Formula	Symmetry	System	Method	Result
Ti5GaAl4	P4/mmm	-	GGA-PBEsol	density of states within about 0.2 eV of the Fermi energy 0.843 states/eV per atom; G_VRH 73.53 GPa; aggregate Young's modulus Y (VRH) 183.8 GPa; C11 212.9 GPa; C12 64.47 GPa; C13 90.92 GPa
rhombohedral Sr₂RuGa	R3m, rhombohedral	under 3 GPa	r²SCAN	density of states within about 0.2 eV of the Fermi energy 0.818 states/eV per atom; avg. Fermi velocity vF 3.515 10⁵ m/s
Na2HOBr	P21/m	-	MN12-SX	computed band gap Eg 4.73 eV
orthorhombic RbNa₂H₃	Immm, orthorhombic	at the lattice parameters of CsNa₂H₃	r²SCAN	average nearest-neighbor distance 2.442 Å; mean bond length between the Rb site and its 8 nearest neighbours 3.237 Å